Al3Ti in I4/mmm, I_i center, kick-out configuration with I on the Al site, in equilibrium with 1 bar HI and 1 bar H2, provided no compound precipitates
functional: r2SCAN+rVV10 on rescaled r2SCAN geometries
remark: not checked against measurements; the lowest interstitial has a host atom off its site, which may take a high barrier to reach; a lower, broken-up form of the interstitial isn't counted
log₁₀ solubility of I (I/host atomic ratio) at 100 °C: -73.2
log₁₀ solubility of I (I/host atomic ratio) at 400 °C: -42.9
log₁₀ solubility of I (I/host atomic ratio) at 800 °C: -28.8

PtAl2 in Fm-3m, interstitial I, I takes a site of Pt and pushes that atom out, under 1 bar of I2, if no compound forms
functional: PBEsol on rescaled r2SCAN geometries
remark: not checked against measurements; the lowest interstitial has a host atom off its site, which may take a high barrier to reach; in the undisturbed crystal it would dissolve less, bind to vacancies much more strongly and perhaps move faster
log₁₀ solubility of I (I/host atomic ratio) at 100 °C: -28.3
log₁₀ solubility of I (I/host atomic ratio) at 400 °C: -17.5
log₁₀ solubility of I (I/host atomic ratio) at 800 °C: -12.5